Computed values

r2SCAN+rVV10 run on Si(100)-(2×1):H,OH (one of each per dimer, OH at the same end of every dimer in a row), gain peak (mostly the antisymmetric deformation of CH3 bonded to Si) in the infrared difference spectrum (after less before, reacting groups only, field normal to the surface, 20 cm-1 line width) of the step O-H* + SiMe3(NMe2) → O-SiMe3* + HNMe2, 1.2 nm² cell (remark: not checked against measurements; the product may have lower forms) finished: increase in infrared intensity per cell (equivalent single line of the same height) = 5.5 km/mol